1. γ′-NiFe$_{3}$N: DFT-PBEsol density of states within about 0.2 eV of the Fermi level 1.183 states/eV per atom, spin polarisation near the Fermi level -40.10 %, shear modulus (Hill average) 74.46 GPa, Young's modulus (Hill average) 192.6 GPa, elastic constant C11 288.0 GPa, elastic constant C12 88.64 GPa
2. rhodium ditelluride in Pnnm: PBEsol+SOC (remark: doubtful: the average over energy may be far from the value at the Fermi level itself, and can even change the other way) density of states within about 0.2 eV of the Fermi level 0.748 states/eV per atom
3. Ti$_{3}$HfN$_{4}$ in R$\bar{3}$m: DFT-PBE density of states within about 0.2 eV of the Fermi level 0.393 states/eV per atom
4. NiHfGe$_{2}$ in Pmn2$_{1}$: DFT-PBE density of states within about 0.2 eV of the Fermi level 0.383 states/eV per atom